Compound  Functional  Remark  DH_298 (bond dissociation enthalpy) [kJ mol⁻¹]
the gas-phase reaction Zr(CF3)Cl3 → ZrCl3 + CF3  r2SCAN-D4//PBE0-D3(BJ)  not checked against measurements  255.5